DFT results

A silver-on-titanium substitution (Ag_Ti) in hexagonal CoTiSi (No. 189) (1 in every 9 substituted) was studied in rev-vdW-DF2 (remark: doubtful: the average over energy may be far from the value at the Fermi level itself, and can even change the other way), where its average DOS within approximately ±0.4 eV of the Fermi level equals 0.742 states/eV per atom.
Within DFT-r2SCAN, a film, in (001) orientation, of AgPd₆Fe₂ (thickness t ≈ 8 Å (ordered-cell indices), Co substitution at the outermost Fe sites) is found to have a net spin moment of 0.7 Bohr magnetons per atom.
Within HISS, a neutral zinc monovacancy (V_Zn) (site 2 of 3) in tetragonal SnZn₄Au₃Sr₂ (No. 115) (30-site supercell) is found to have an average DOS within approximately ±0.4 eV of the Fermi level of 0.345 states/eV per atom.
Within DFT-r2SCAN, Ni3Au2CuSn6 (P-31m) is found to have a formation energy per atom of -0.2 eV atom⁻¹.
An aluminum-on-iron substitution (Al_Fe) in hexagonal FeCo (No. 187) (1 in every 18 substituted) was studied in r²SCAN+rVV10 (remark: doubtful), where its total spin magnetic moment of the cell equals 77.94 μB.
Within DFT-r2SCAN, Ti4CrAlN2 (P-6m2) is found to have an average DOS within approximately ±0.4 eV of the Fermi level of 0.523 states/eV per atom, a spin polarisation near the Fermi level of 9.24 % and a maximum local spin moment of 3.096 μB.
Within DFT-PBEsol, a nickel-on-platinum substitution (Ni_Pt) in tetragonal Au₂Pt (No. 139) (1 in every 9 substituted) is found to have a substitution energy E_sub of 0.2 eV.
Within DFT-r2SCAN, NiPd5Si3 (Amm2) is found to have a density of 9.110 g/cm3, an average nearest-neighbor distance of 2.428 angstrom, a cell parameter a of 3.370 angstrom, a unit-cell edge length b of 11.26 angstrom, a unit cell dimension c of 6.488 angstrom and an average nearest-neighbor distance around Pd (CN = 4) of 2.491 angstrom.
The (11-20) surface of LaYCu2O4 (P-3m1) (7.3 Å film) was studied in DFT-HSE06, where its average nearest-neighbor distance equals 1.908 angstrom, its extent of the slab's atomic coordinates along the surface normal equals 5.521 angstrom and its minimum interatomic distance equals 1.794 angstrom.
cubic HgTm (No. 221) was studied in DFT-r2SCAN, where its calculated Eg equals 0.0 eV.
monoclinic Sc₅MgSe₆ (No. 12) was studied in PET-OMat-S (machine-learned potential) (remark: without LO-TO splitting), where its top zone-centre optical mode equals 239 cm⁻¹.
tetragonal GaPt₂Y₂ (No. 127) was studied in TM, where its average DOS within approximately ±0.4 eV of the Fermi level equals 0.656 states/eV per atom.
A neutral palladium monovacancy (V_Pd) (10-fold site) in tetragonal BiPd₅Mn (No. 123) (28 atoms per supercell, pure elements as reference) was studied in DFT-r2SCAN, where its formation energy E_f equals 1.2 eV.
B substituting for Si in BaAg2SiSTe3 (Cm) (1 in 4) was studied in PET-OMat-S (machine-learned potential), where its substitution energy E_sub equals 1.0 eV.
Within DFT-r2SCAN, monoclinic In₆N₃PAs₂ (No. 8) is found to have a cell parameter a of 14.42 angstrom, a unit-cell edge length b of 3.875 angstrom and a unit cell dimension c of 9.343 angstrom.
Within PBEsol+U, tetragonal Cr₂CaSrO₈ (100) (No. 119) (7.4 Å slab) is found to have a conduction band minimum below the vacuum level of 4.2 eV.
tetragonal In₃AuBa (No. 107) was studied in MACE-MPA-0 (machine-learned potential), where its lowest ω_opt(Γ) (< 0 if imaginary) equals 36.74 cm⁻¹.
A (100) film of MgZn3O4 (about 11 Å thick, with Sn for the outermost Zn) was studied in DFT-HSE06, where its conduction band minimum below the vacuum level equals 2.8 eV.
The (111) surface of Fr2PdBr6 (Fm-3m) (18.6 Å film) was studied in DFT-PBEsol, where its ionization potential equals 6.0 eV.
monoclinic Al₂Ga₃Sb₅ (No. 5) was studied in rev-vdW-DF2, where its calculated lowest direct bandgap equals 0.560 eV. In experiments on Al0.4Ga0.6Sb (alloy, F-43m), the band gap is 1.16 eV (300 K, cast ingot, p-type 8.6e17 to 2.8e18 cm-3, optical).
A lead-on-phosphorus substitution (Pb_P) (site 1 of 5) in monoclinic BeP₂ (No. 15) (1 in every 16 substituted) was studied in DFT-r2SCAN (remark: doubtful), where its substitution energy E_sub equals 2.6 eV.
tetragonal PdMnSrAs₂ (100) (No. 119) (6.2 Å slab) was studied in DFT-HSE06, where its calculated Eg equals 0.0 eV.
Within DFT (LDA), a tin-on-gallium substitution (Sn_Ga) (next to 8 Ga and 4 Mg) in tetragonal AlGa₆Mg (No. 123) (8.33% Sn-doped) is found to have an average DOS within approximately ±0.4 eV of the Fermi level of 0.366 states/eV per atom.
A neutral aluminum monovacancy (V_Al) (site 4 of 6) in trigonal Al₆Cu₂CoRu (No. 156) (40-site supercell) was studied in SCAN+rVV10, where its average DOS within approximately ±0.4 eV of the Fermi level equals 0.392 states/eV per atom.